Simulation summary

Compound & Symmetry & Functional & Calculated band gap [eV] \\
\hline
LiBiTe$_2$ & Fdd2 & HSE06 & 0.88 \\
ZnTe$_2$ & Pa-3 & r2SCAN & 0.58 \\
KAl$_{11}$O$_{17}$ & P6$_3$/mmc & HSE06 & 6.73 \\
K$_2$Hg$_2$Sb$_2$Te$_5$S & Pmn2$_1$ & r²SCANh & 1.53 \\
CuZn$_2$GaS$_4$ & I-42m & HSE06 & 2.63 \\
ZnSi$_2$Te & R3m & r²SCAN+rVV10 & 0.66 \\
Ni$_2$WMoSe$_4$Cl$_4$ & P-6m2 & HSE06 & 1.50 \\
FeCoB$_2$ & I-4m2 & r2SCAN & 0.00 \\
ScCuAu & Cmcm & BEEF-vdW & 0.00 \\
SnGe$_4$Te$_5$ & R3m & HSE06+D3 & 0.55 \\
KB$_4$N$_4$ & R3m & r²SCAN+rVV10 & 0.00 \\
Au3InO6 & R-3 & r2SCAN & 0.19 \\